DFT results

formula & symmetry & case & functional & remark & result \\
\hline
m-HfO2 & - & W-Lu pair (W_Hf–Lu_Hf), charge -1, spin 1, about C1 symmetry, nucleus: Hf with 7 O at 2.00 to 2.28 Å, 3.39 Å from the atom with the most spin & HSE06 & - & site spin magnetisation (Voronoi-cell integration) 0.011 electrons; d-orbital spin population in the atom's PAW sphere 0.010 electrons \\
wurtzite AlN & P63mc & interstitial As, charge -1 & PBEsol (partly with r2SCAN force constants) + T-matrix & not checked against measurements; the defect's scattering is probably a little low; a charged defect's resonance can depend on the cell's size; rough, as an atom is too loosely held to be harmonic & minimum resonant phonon-scattering frequency, sharp or broad, from the phase shifts δ(ω) 1.8 THz \\
Q³ α-cristobalite SiO2(101) surface (4.9 SiOH nm⁻²) & - & band of the S-H stretch of SH bonded to Hf (one mode per cell) at the reacting site after the step O-HfI3* + H2S → O-HfI2(SH)* + HI (earlier: HfI4 binds at O-H and loses I as HI), 1.6 nm² surface cell & PBEsol & the product may have lower forms & bond length averaged over the stretching bonds 1.360 angstrom \\
monoclinic ZrO2 & - & Ti-Ga pair (Ti_Zr–Ga_Zr), in the q = -1 charge state & r2SCAN & such values missed their lab check, which had only other elements & Zr 3d binding energy shift relative to defect-free bulk in the initial-state approximation (single atom 2.9 Å from the defect centre) -0.20 eV; Zr 3d binding energy shift relative to defect-free bulk in the initial-state approximation (single atom 4.8 Å from the defect centre) -0.28 eV; Zr 3d binding energy shift relative to defect-free bulk in the initial-state approximation (single atom 5.5 Å from the defect centre) -0.32 eV \\
WO3 in non-crystalline form & - & reaction W-O + HBr → W-Br + H-O of one molecule with one W-O bond, at one 1.7 Å bond picked for a low transition state, with the attacked W bonded to 5 O, and the leaving O to 1 W & r2SCAN on r2SCAN+rVV10 geometries & barely checked against measurements; a learned potential made the glass; its cells are open ones, with large voids; probably about 0.2 eV too low, to judge by coupled cluster on molecules; the search is unsure in glasses with a metal; the attacked bond doesn't fully break & ΔE‡ (relative to the separated gas molecule and glass) 0.02 eV; barrier to reaction from the molecule's energetically most favourable state beside the bond 0.27 eV \\
O-vacancy defect near the interface between Al2O3 and Al0.25Ga0.75N(0001) & - & Ga-face (0001) Al0.25Ga0.75N/a-Al2O3 interface 1, site 3.1 Å into the Al2O3, bonded to 3 Al & HSE06 & one site in one model; not converged with the cell's size; a lower structure may be missing; this method missed its lab check & energy of the +2/0 transition level relative to the valence-band edge of Al0.25Ga0.75N 3.01 eV; depth of the (+2/0) level below the Al0.25Ga0.75N conduction band minimum 0.70 eV; E(+2/0) − E_V, with E_V of amorphous Al2O3 3.48 eV; trap level (+2/0) below E_C of a-Al2O3 1.96 eV \\
a-InGaZnO4 (cooling rate 3 K/ps) & - & O atom (bonded to 1 In, 2 Ga and 1 Zn; to 1 In, 1 Ga and 1 Zn without the defect; 3.62 Å from the defect) at an O vacancy holding one H (charge -1; as H on metal; the missing O was bonded to 1 In, 1 Ga and 2 Zn; nearest metals Zn at 1.3 Å, Ga at 1.9 Å, Zn at 1.9 Å, In at 2.6 Å and Ga at 3.2 Å) & r2SCAN & not checked against measurements; a learned potential made the glass; it may ionize in a larger cell; metals trap two of the electrons, and in HSE06 such forms are almost never as stable as charge +1; without the cell's charged background, about 0.2 eV higher per unit of positive charge; with the core hole its sign may differ & O 1s XPS binding energy shift (initial-state approximation) referenced to the mean of all O sites in the defect-free film 0.38 eV; ΔE_B(O 1s, initial state) with respect to the same site in the defect-free cell 0.11 eV \\
amorphous In-Ga-Zn oxide (In:Ga:Zn = 2:3:1) & - & O vacancy with one H 2.3 Å away (charge 0; as H on metal; the missing O was bonded to 2 Ga and 1 Zn; the metals nearest to the vacant site are Ga at 1.6 Å, Zn at 2.6 Å, Ga at 2.9 Å, Zn at 3.4 Å and Ga at 3.4 Å) & HSE06 & not checked against measurements; a learned potential made the glass & energy relative to the average of the two neighboring charge states (positive if this form is never stable) 0.67 eV \\
amorphous In-Ga-Zn oxide (In:Ga:Zn = 2:1:3) & - & O atom (neighbours Zn at 1.89 Å (which has 5 O), Ga at 1.92 Å (4 O), Zn at 1.97 Å (4 O), In at 2.45 Å (6 O); 3.93 Å from the defect) at an O vacancy (charge +2; the missing O was bonded to 2 In, 1 Ga and 1 Zn; nearest metals In at 2.2 Å, Ga at 2.3 Å, In at 2.3 Å, Zn at 2.9 Å and Zn at 3.4 Å), 1 eV broadening, energy scale calibrated to ZnO's measured peak & LAK with a full core hole on r2SCAN geometries & such values missed their lab check; a learned potential made the glass; includes a lasting rearrangement of the glass & onset energy of the oxygen K-edge NEXAFS spectrum at the 0.25 Mb level 531.61 eV; center of gravity of the O K-edge absorption from 528 to 548 eV 538.74 eV; O K-edge XANES peak energy (peak 1 of 3) 533.0 eV; energy position of oxygen K-edge XANES peak 2 of 3 536.8 eV; O K-edge XANES peak position (peak 3 of 3) 544.0 eV \\
cubic CoSi & P213 & Br interstitial migration, pathway passes through substitutional Br on the Co site, with the Co atom kicked out & RPBE + harmonic transition-state theory on rescaled r2SCAN geometries and vibrations & not checked against measurements; the small cell strains the interstitial, raising its energy; the small cell strains the saddle, raising its energy; one saddle of the network is mostly a move of host atoms, with an assumed prefactor; an unconverged hop may be higher; most of the impurity would be trapped at vacancies, so a measured diffusivity would be lower & log₁₀ D (D in m²/s) at 100 °C -20.1; log₁₀ D (D in m²/s) at 400 °C -14.4; log₁₀ D (D in m²/s) at 800 °C -11.8; diffusion activation energy Q (from the slope of the Arrhenius plot at 400 °C) 0.94 eV; base-10 logarithm of the Arrhenius prefactor for diffusion in m²/s at 400 °C -7.4 \\
B4 ZnO & - & C atom occupying an O lattice site, μ_tot(q = +3) = 1 μB, μ_tot(q = +2) = 0 μB, q = +3 in a metastable atomic configuration & HISS + one-dimensional multiphonon theory with HSE06 coupling & one charge is never the lowest (negative U); such values missed their lab check badly, and real capture can be far faster & direct NMP electron capture cross section, 300 K, charge state +3 2.3e-14 cm² \\
O vacancy–H complex near the amorphous Al2O3/bixbyite In2O3(001) interface & - & 0.0 Å into the a-Al2O3 from interface 2 & HISS & one site in one model; includes a wider rearrangement of the stack; a lower structure may be missing; the passivant doesn't stay bonded at the defect; not checked against measurements & reaction energy ΔE for passivation with a reservoir of H2 molecules and the Fermi level in the middle of the bixbyite In2O3 band gap (exothermic if ΔE < 0) -1.91 eV \\